DFT results

r2SCAN+rVV10 gives an upper-layer-shifted PtSSe/PtS$_{2}$ bilayer, 5/6 of the long diagonal from AbC CbA, with PtSSe on top ordered S-Pt-Se from the bottom (strain-matched to a common lattice, stacking letters run upward with anion sites capitalized, AbC AcB falls at 1/3) (remark: not checked against measurements) an energy relative to AbC AcB stacking of 72.88 meV per unit cell, an interlayer spacing between the facing atomic planes of 3.390 Å and an electrostatic potential step (vacuum above minus below) of 701.4 mV.
rev-vdW-DF2 gives a SnSSe (S-Sn-Se from the bottom) on HfSe$_{2}$ bilayer in AbC CbA stacking (sites labeled bottom to top, uppercase for anions and lowercase for cations, strained to the same lattice parameter) (remark: not checked against measurements; rough, as the gap is nearly or fully closed; sensitive to the choice of valence shells) an energy relative to AbC AcB stacking of 80.62 meV per unit cell and an interlayer spacing between the facing atomic planes of 3.630 Å.
LDA predicts that an antiparallel bilayer of CdBr2 midway between AbC AcB and AbC BaC stacking (sites lettered from the bottom, anions in capitals) (remark: not checked against measurements) has an energy relative to AbC AcB stacking of 13.07 meV per unit cell and an interlayer spacing between the facing atomic planes of 3.156 Å.
HSE06-D3(BJ) on r2SCAN+rVV10 geometries gives a bilayer of BiTeBr (Br-Bi-Te from the bottom) on BiTeBr (Te-Bi-Br from the bottom) midway between AbC AcB and AbC BaC stacking (stacking listed bottom to top, anions in uppercase) (remark: not checked against measurements; sensitive to the layer spacing, which this method didn't relax) an energy relative to AbC AcB stacking of 26.28 meV per unit cell.
r2SCAN+rVV10 predicts that an upper-layer-shifted HfSSe/HfS$_{2}$ bilayer, 5/12 of the long diagonal from AbC CbA, with HfSSe on top ordered Se-Hf-S from the bottom (strain-matched to a common lattice, stacking letters run upward with anion sites capitalized, AbC AcB falls at 1/3) (remark: not checked against measurements) has an energy relative to AbC AcB stacking of 7.21 meV per unit cell, an interlayer spacing between the facing atomic planes of 3.196 Å and an electrostatic potential step (vacuum above minus below) of 64.6 mV.
r2SCAN+rVV10 gives an upper-layer-shifted SnSSe/PtSe$_{2}$ bilayer, 5/12 of the long diagonal from AbC CbA, with SnSSe on top ordered S-Sn-Se from the bottom (strain-matched to a common lattice, stacking letters run upward with anion sites capitalized, AbC AcB falls at 1/3) (remark: not checked against measurements) an energy relative to AbC AcB stacking of 8.48 meV per unit cell, an interlayer spacing between the facing atomic planes of 3.133 Å and an electrostatic potential step (vacuum above minus below) of 396.0 mV.